Calculated properties

Calculations on Mo6Nb3TaW2 (Immm) (at 9 GPa) with GGA-PBEsol yield an atomic volume of 15.5 Å3/atom.